At the DFT (r2SCAN) level, FO2SbSr (space group P2_1/m) shows an average volume per atom of 18.9 Å³/atom. According to DFT (r2SCAN), Mg3Si2 (space group P4/mbm) has an average volume per atom of 19.0 Å³/atom.